Calculated properties

diamond cubic Si in Fd-3m, #227, Zn-H pair (Zn(Si)–H(i)), total spin moment of 1 μB in the 0 charge state and 0 μB in the -1 charge state by HISS + one-dimensional multiphonon theory with HSE06 coupling (remark: from an extrapolated curve; near or past the s-wave limit, so it only shows fast capture; such values missed their lab check badly, and real capture can be far faster) → direct multiphonon capture cross-section at 300 K (hole capture at charge -1) 2.5e-14 cm²